Simulation summary

crystal & system & method & remark & elastic tensor component C44 [GPa] & elastic tensor component C55 [GPa] & elastic tensor component C66 [GPa] \\
\hline
Ce-substituted polar orthorhombic HfO₂ (6.25% of cation sites) with plane-by-plane dopant filling of adjacent cation planes normal to the Pca2_1 c axis & fully relaxed Hf₃₀Ce₂O₆₄ supercell, single-domain, x_1 along the long axis and x_3 along P, with P referenced to fluorite & DFT (r2SCAN) & not checked against measurements & 94 & 87 & 128 \\
polar orthorhombic ZrO₂ (space group Pca2_1) with 6.25% of the cations replaced by Al and 6.25% by Ta & single-domain (001) epitaxial film at -2% in-plane biaxial strain, single Zr₂₈Al₂Ta₂O₆₄ SQS, 1 ∥ long axis, 3 ∥ polarization defined relative to the fluorite phase & DFT (PBEsol) & not checked against measurements & 81 & 85 & 124 \\
vacancy-compensated Mn-doped Pca2₁ ZrO₂, Mn on 3.12% of cation sites and vacancies on 1.56% of O sites & zero stress, single Zr₃₁MnO₆₃ SQS, single domain, axis 1 ∥ long axis, axis 3 ∥ P (fluorite reference) & DFT-LDA & not checked against measurements & 79 & 84 & 118 \\
vacancy-compensated Sr-doped Pca2₁ Hf₀.₅Zr₀.₅O₂, Sr on 6.25% of cation sites and vacancies on 3.12% of O sites & single-domain (111) epitaxial film at 0% in-plane biaxial strain, single Hf₁₅Zr₁₅Sr₂O₆₂ SQS, 1 ∥ long axis, 3 ∥ polarization defined relative to the fluorite phase & r²SCAN+rVV10 & not checked against measurements & 87 & 78 & 105 \\
vacancy-compensated Ca-doped Pca2₁ HfO₂, Ca on 3.12% of cation sites and vacancies on 1.56% of O sites & single-domain (001) epitaxial film at -3% in-plane biaxial strain, single Hf₃₁CaO₆₃ SQS, 1 ∥ long axis, 3 ∥ polarization defined relative to the fluorite phase & r²SCAN+rVV10 & not checked against measurements & 99 & 106 & 151 \\
polar orthorhombic (Pca21) Hf0.5Zr0.5O2 with Ba on 3.12% of the cation sites and compensating vacancies on 1.56% of the O sites & (111) film at -3% biaxial strain, one quasi-random Zr16Hf15BaO63 cell, single domain, axis 1 the long one and 3 along the polarization as counted from fluorite & DFT-LDA & not checked against measurements & 90 & 101 & 131 \\
polar orthorhombic (Pca21) Hf0.5Zr0.5O2 with Sc on 6.25% of the cation sites and compensating vacancies on 1.56% of the O sites & (111) film at +2% biaxial strain, one quasi-random Hf15Zr15Sc2O63 cell, single domain, axis 1 the long one and 3 along the polarization as counted from fluorite & r²SCAN+rVV10 & not checked against measurements & 78 & 65 & 103 \\
polar orthorhombic ZrO₂ (space group Pca2_1) with 6.25% of the cations replaced by Lu and 6.25% by Ta & zero stress, single Zr₂₈Lu₂Ta₂O₆₄ SQS, single domain, axis 1 ∥ long axis, axis 3 ∥ P (fluorite reference) & DFT (r2SCAN) & not checked against measurements & 85 & 82 & 120 \\
vacancy-compensated Sr-doped Pca2₁ Hf₀.₅Zr₀.₅O₂, Sr on 3.12% of cation sites and vacancies on 1.56% of O sites & single-domain (001) epitaxial film at +1% in-plane biaxial strain, single Zr₁₆Hf₁₅SrO₆₃ SQS, 1 ∥ long axis, 3 ∥ polarization defined relative to the fluorite phase & DFT (r2SCAN) & not checked against measurements & 84 & 71 & 104 \\
polar orthorhombic (Pca21) Hf0.5Zr0.5O2 with Sn on 12.5% of the cation sites & stress-free, one quasi-random Hf14Zr14Sn4O64 cell, single domain, axis 1 the long one and 3 along the polarization as counted from fluorite & hybrid DFT (HSE06) & not checked against measurements & 91 & 62 & 115 \\
polar orthorhombic (Pca21) ZrO2 with Sc on 12.5% of the cation sites and compensating vacancies on 3.12% of the O sites & stress-free, one quasi-random Zr28Sc4O62 cell, single domain, axis 1 the long one and 3 along the polarization as counted from fluorite & hybrid DFT (HSE06) & not checked against measurements; the polar phase is strongly distorted & 67 & 51 & 83 \\
Pca2₁ ZrO₂ & (101) layer strained biaxially by +3%, no domain walls, long axis as 1 and polarization direction as 3, fluorite taken as the nonpolar reference & r²SCAN+rVV10 & not checked against measurements & 72 & 31 & 90 \\
polar orthorhombic (Pca21) HfO2 with La on 12.5% of the cation sites and compensating vacancies on 3.12% of the O sites & (001) film at 0% biaxial strain, one quasi-random Hf28La4O62 cell, single domain, axis 1 the long one and 3 along the polarization as counted from fluorite & DFT-LDA & not checked against measurements & 77 & 67 & 86 \\
Ti-alloyed polar Pca2₁ HfO₂ with Ti on 12.5% of cation sites & single-domain (111) epitaxial film at 0% in-plane biaxial strain, single Hf₂₈Ti₄O₆₄ SQS, 1 ∥ long axis, 3 ∥ polarization defined relative to the fluorite phase & DFT (PBEsol) & not checked against measurements & 85 & 80 & 126 \\
polar orthorhombic ZrO₂ (space group Pca2_1) with 6.25% of the cations replaced by Al and 6.25% by Ta & zero stress, single Zr₂₈Al₂Ta₂O₆₄ SQS, single domain, axis 1 ∥ long axis, axis 3 ∥ P (fluorite reference) & DFT (PBEsol) & not checked against measurements & 77 & 70 & 107 \\
vacancy-compensated Cd-doped Pca2₁ ZrO₂, Cd on 3.12% of cation sites and vacancies on 1.56% of O sites & zero stress, single Zr₃₁CdO₆₃ SQS, single domain, axis 1 ∥ long axis, axis 3 ∥ P (fluorite reference) & DFT-LDA & not checked against measurements & 80 & 85 & 118 \\